Calculated properties

alpha-quartz germanium(IV) oxide [P3121], complex formed by a N-for-O substitution and the H interstitial, charge +1, spin 1/2, about C1 symmetry, nucleus: N with 1 H at 1.04 Å and 2 Ge at 1.91 to 1.92 Å, part of the defect and with the most spin
functional: HSE06
¹⁴N principal hyperfine coupling constant (smallest in magnitude): -2.96 MHz
¹⁴N A-tensor eigenvalue of intermediate magnitude: -3.86 MHz
principal ¹⁴N hyperfine coupling constant of largest magnitude: 128 MHz
core-polarization correction to the ¹⁴N Fermi-contact hyperfine coupling: -44.1 MHz

H interstitial near the Si(111) interface with Si3N4, 5.4 Å into amorphous Si3N4 from interface 1, bonded to 1 N at charge +1 and to 1 Si at charge -1, E_F at the Si VBM, H2 molecule reference
functional: r2SCAN
remark: one site in one model; its depth differs with its charge; not checked against measurements
ΔE_f, charge state -1: 1.68 eV

CCTBA adsorbate on a pristine tantalum(110) surface, coverage 0.81 per nm², reacted: split into Co2C12H9O6 (on Ta) and H (on Ta), 1 C-H bond opened
functional: vdW-DF2
remark: the same calculation in r2SCAN+rVV10 missed its lab check; other products may be lower
energy change on reactive adsorption of the gas-phase molecule (negative if exothermic): -7.66 eV

hydroxylated (-111) face of monoclinic-phase HfO2 with singly coordinated OH at 2.3 nm⁻² and bridging OH at 2.3 nm⁻², band of the torsion of OH bonded to Hf (one mode per cell) at the reacting site before the step O-H* + O-MoO2Cl* → (O)2MoO2* + HCl (earlier: MoO2Cl2 binds at O-H and loses Cl as HCl), cell area 1.3 nm²
functional: r²SCAN+rVV10
remark: such values missed their lab check in r2SCAN+rVV10; other bonds also changed, which the equation doesn't show
band position (harmonic approximation): 521 cm^-1
harmonic wavenumber after deuteration (H → D): 387 cm^-1

InGaZnO4 (indium gallium zinc oxide) [P2/m], complex formed by an Al-for-Zn substitution and a missing Ga atom, cation-ordered structure, total magnetic moment 1 μB for q = -1 and 0 μB for q = -2
functional: r2SCAN
remark: one charge is never the lowest (negative U); the same atoms are lower as another defect; such values missed their lab check
E(q = -1, R_eq of q = -2) − E(q = -1, R_eq of q = -1): 0.42 eV
Huang–Rhys factor S for relaxation in charge state -1 from the geometry of charge state -2: 8.6
ħω_eff, charge state q = -1, along the -1/-2 configuration coordinate: 32 meV
E(q = -2, R_eq of q = -1) − E(q = -2, R_eq of q = -2): 0.46 eV
Huang–Rhys factor S for relaxation in charge state -2 from the geometry of charge state -1: 9.3
ħω_eff, charge state q = -2, along the -1/-2 configuration coordinate: 34 meV

amorphous mixed oxide of indium, gallium and zinc in the atomic proportions 1:2:1, O atom (bonded to 2 Ga and 1 Zn; 2.63 Å from the defect) at an O vacancy holding two H (charge 0; as two H on metals; the missing O was bonded to 2 Ga and 1 Zn; nearest metals Ga at 1.7 Å, Zn at 2.6 Å, Ga at 2.6 Å, Ga at 3.1 Å and Ga at 3.1 Å)
functional: r2SCAN
remark: not checked against measurements; a learned potential made the glass; includes a lasting rearrangement of the glass; with the core hole its sign may differ
initial-state ΔBE(O 1s) vs. the O mean in the defect-free film: 0.20 eV
initial-state O 1s core-level shift (CLS) from the same atom's binding energy in the pristine structure: 0.12 eV

clean Ge(100)-p(2×2) with buckled dimers, O atom (in C5O5W; bonded to C; 1.7 Å above the adsorbate-free surface's top heavy atom; one of 4 alike) of reacted W(CO)6 (split into C5O5W (on Ge) and CO (on Ge)), areal coverage of 0.78 per square nanometer
functional: PBEsol ΔSCF on r²SCAN+rVV10 geometries
remark: its lab check passed, but had no case like this; other products may be lower
O 1s core ionization energy (relative to the vacuum level of the surface with no adsorbate, calibrated using one experimental peak): 537.51 eV

Cl-covered GaN(10-10) at a coverage of 12.2 Cl atoms/nm², starting from the clean surface, reaction HCl(g) → Cl(surface) + 1/2 H2(g), 0.99 nm² surface cell
functional: HSE06//r²SCAN+rVV10
remark: not checked against measurements; a rebuilt layer, which a real surface needn't reach
mean differential reaction energy over the range from zero to this coverage: -0.24 eV

SiHMe3 adsorbed on bare Cu2O(111), coverage 0.81 per nm², reacted: split into SiC3H9 (on O) and OH (with O from the surface, unbound), 1 Si-H bond opened
functional: RPBE-D3//r²SCAN+rVV10
remark: not checked against measurements; other products may be lower
energy change on reactive adsorption of the gas-phase molecule (negative if exothermic): -2.66 eV

dissociation of adsorbed HCOOH to adsorbed COOH and H on Rh(111) with 1.9 preadsorbed acetylacetonate ligands per nm², 1.57 nm² cell, acac: acetylacetonate
functional: r²SCAN+rVV10//rev-vdW-DF2
remark: the same calculation in rev-vdW-DF2 missed its lab check on clean surfaces' barriers; any barrier to entering the layer is left out; the slab's lower magnetic state isn't used
energy of the activated complex relative to the reactant in the gas phase: -0.72 eV

SnS2 (stannic sulfide) [P-3m1], mode I cleavage on (0001), 1T, cut between planes spaced 3.03 Å apart, S on both fracture faces
functional: r²SCAN+rVV10
rigid decohesion energy at an opening of 0.15 Å: 0.005 J/m^2
rigid decohesion energy at an opening of 0.3 Å: 0.017 J/m^2
rigid decohesion energy at an opening of 0.45 Å: 0.033 J/m^2
rigid decohesion energy at an opening of 0.6 Å: 0.051 J/m^2
rigid decohesion energy at an opening of 0.74 Å: 0.069 J/m^2
rigid decohesion energy at an opening of 0.8 Å: 0.076 J/m^2

chlorinated rutile TiO2(110), with 2.6 terminal Cl and 2.6 bridging Cl per nm², recoil ejection of TiCl from the surface, recoil: 23.34 eV to whole TiCl, direction: outward normal, Ti-O bonds to surface: 5, depth of group's Ti below highest atom: 2.21 Å, cell: 1.15 nm², temperature: 0 K, one trajectory
functional: r²SCAN molecular dynamics
E_k of TiCl normal to the surface (t = 7.38 fs): 22.13 eV
E_k of TiCl normal to the surface (t = 14.93 fs): 18.79 eV
E_k of TiCl normal to the surface (t = 22.81 fs): 14.55 eV
E_k of TiCl normal to the surface (t = 31.3 fs): 11.03 eV
E_k of TiCl normal to the surface (t = 42.47 fs): 7.72 eV
E_k of TiCl normal to the surface (t = 56.11 fs): 5.20 eV